Simulation summary

amorphous InGaZnO4 quenched at 3 K/ps, Zn atom (bonded to 5 O at 1.98 to 2.25 Å), defect-free, quenched sample 7
functional: LAK on r²SCAN geometries
remark: such values missed their lab check; a learned potential made the glass
zinc-67 quadrupolar coupling C_Q: 14.5 MHz

an isolated pair of neutral S and I atoms, lowest electronic state found, relative to the separate atoms
functional: scalar-relativistic r²SCAN
remark: not checked against measurements
V(r = 0.6 Å): 917.5 eV
V(r = 0.7 Å): 552.6 eV
V(r = 0.8 Å): 345.7 eV
V(r = 0.9 Å): 227.1 eV
V(r = 1 Å): 153.7 eV
V(r = 1.1 Å): 105.1 eV

clean Si-terminated Ge(001)-(2×1), reaction Ge2H6(g) → GeH3* + GeH3* (dissociative adsorption; the two halves go to facing atoms of two dimer rows) at whichever two nearby dimer atoms give the lowest path (bare Si and bare Si), 2.56 nm² cell
functional: rev-vdW-DF2//r²SCAN+rVV10
remark: r2SCAN+rVV10 missed its lab check on barriers; a state with two lone dangling bonds may have a lower, spin-polarized form
activation energy with respect to the adsorbed reactant: 0.56 eV
energy of the transition state above the separated reactants: -0.05 eV
energy barrier of the reverse step: 1.77 eV
effective energy barrier (largest climb from any state to any later state on the path): 0.56 eV

(Lu, Ta)-codoped t-ZrO2 (P42/nmc) with dopants on 12.5% and 12.5% of cation sites, respectively, stress-free, one quasi-random Zr24Lu4Ta4O64 cell
functional: DFT-LDA
remark: the same calculation in r2SCAN+rVV10 missed its lab check
total energy relative to the ferroelectric orthorhombic phase (Pca21): -1.9 meV per formula unit

initially bare β-Si3N4(10-10), after replacing 3.0 N per nm² by 3 Cl each, 1.32 nm² cell
functional: r²SCAN+rVV10
remark: a rebuilt layer, which a real surface needn't reach; this coverage is unstable against its neighbours, or a lower structure was missed
number of severed backbonds in the slab cell: 17

initially clean monoclinic HfO2(-111) with 3.1 × 10¹⁴ O atoms per cm² replaced, each by 2 Br atoms, 1.31 nm² cell
functional: r²SCAN+rVV10
number of severed backbonds in the slab cell: 0.0

gaseous Ru(N2)⁺, quartet, cation of: (dinitrogen)ruthenium
functional: ωB97X-D3(BJ)
vibrational zero-point energy: 0.198 eV

gaseous Ag(MeCp)⁺, doublet, rearranged, cation of: (methylcyclopentadienyl)silver
functional: ωB97X-D3(BJ)
Ag Hirshfeld charge: 0.61 e
integrated spin density on the Ag atom (Hirshfeld partitioning): 0.02

t-Hf0.5Zr0.5O2:Dy (P42/nmc) with 6.25% Dy on the cation sublattice and 1.56% charge-compensating V_O on the O sublattice, stress-free, one quasi-random Hf15Zr15Dy2O63 cell
functional: DFT-LDA
remark: the same calculation in r2SCAN+rVV10 missed its lab check
direction-averaged clamped-strain static permittivity: 38.5
lowest principal static dielectric constant at constant strain: 23.2
intermediate principal static dielectric constant (strain-clamped): 42.5
largest principal static dielectric constant at fixed strain: 49.8

Ca-doped, O-deficient anatase TiO2 (1 Ca_Ti + 1 V_O in 12 f.u.), lowest arrangement found, stress-free, space group Cm, the ideal anatase cell's axes a ≤ b
functional: DFT-LDA
remark: the same calculation in r2SCAN+rVV10 missed its lab check
soft-mode frequency (E ∥ a): 276 cm⁻¹
soft-mode frequency ω_s in the b direction: 134 cm⁻¹
frequency of the soft mode polarized along c: 329 cm⁻¹
proportion of the ionic dielectric response along a arising from the soft phonon: 0.31
Δε_soft/ε_ion along b: 0.22
ratio of the soft-mode dielectric strength to the ionic permittivity along c: 0.36

WSi2 (space group I4/mmm), free-standing 1.65 nm diameter [100] nanowire, 51 atoms per repeat, as W17Si34
functional: RPBE on rescaled r²SCAN geometries
remark: not checked against measurements
energy ΔE above the bulk crystalline phase (T = 0 K): 0.492 eV/atom
effective surface energy γ_eff at 0 K (excess energy per nominal area): 2.37 J m-2

Sn replacing Si at the (011) twin boundary in C54-phase TiSi2, substituting for Si 2.0 Å from the boundary plane, one solute atom per 1.13 nm², with a the shortest axis and c the longest
functional: DFT (r2SCAN)
remark: not checked against measurements
ΔE_seg from a substitutional site in bulk TiSi2 (negative = attractive): -0.11 eV

substrate-free ZrO2 film 5 cation layers thick, cut parallel to the (101) plane of the tetragonal P42/nmc crystal, indexed on a 3.6 × 3.6 × 5.2 Å cell, with 5 H2O taken up on each face per 45 Å² cell
functional: r²SCAN+rVV10
remark: not checked against measurements; some molecules are loosely bound and turn easily; sensitive to the arrangement of H
absolute electrostatic potential energy difference between the vacuum regions on either side of the slab: 1.21 eV
ionisation energy change ΔIE from the bare film (bulk band-edge reference, two-face average): -1.60 eV

NiSi(111) slab with Ni/Si termination and a SiF adsorbate layer, 1.16 nm² cell
functional: r²SCAN+rVV10//rev-vdW-DF2
remark: not checked against measurements
adlayer formation energy per adsorbate at 0.9 nm⁻², from HF(g), SiH4(g) and H2(g): -2.28 eV
adlayer formation energy per adsorbate at 3.5 nm⁻², from HF(g), SiH4(g) and H2(g): -1.94 eV
adlayer formation energy per adsorbate at 6.9 nm⁻², from HF(g), SiH4(g) and H2(g): -1.60 eV
adlayer formation energy per adsorbate at 8.6 nm⁻², from HF(g), SiH4(g) and H2(g): -1.56 eV
adlayer formation energy per adsorbate at 10.4 nm⁻², from HF(g), SiH4(g) and H2(g): -1.52 eV
adlayer formation energy per adsorbate at 13.0 nm⁻², from HF(g), SiH4(g) and H2(g): -1.24 eV

O vacancy with 2 added F atoms near the amorphous Al2O3/amorphous InGaZnO4 interface, 0.7 Å into the amorphous InGaZnO4 from interface 2
functional: DFT (r2SCAN)
remark: one site in one model; a lower structure may be missing; not checked against measurements
passivation reaction energy referenced to F2 molecules, with the Fermi level at mid-gap of amorphous InGaZnO4 (negative = exothermic): -6.73 eV
E_pass for passivation with 2 HF molecules and H2 evolution, negative if exothermic, E_F = midgap of amorphous InGaZnO4: -1.10 eV

hydroxylated α-Al2O3(0001), with 15.3 bridging OH per nm², C atom (in C13H17HfO; bonded to 3 H and C; C-C 1.50 Å) of the adsorbed product of the step O-H* + Hf(MeCp)2Me(OMe) → O-Hf(MeCp)2(OMe)* + CH4, coverage 0.73 per nm²
functional: PBEsol ΔSCF on r²SCAN+rVV10 geometries
remark: not checked against measurements; the product may have lower forms
core-level C 1s binding-energy shift (relative to C bonded to 3 H and C in gaseous Hf(MeCp)2Me(OMe)): -1.22 eV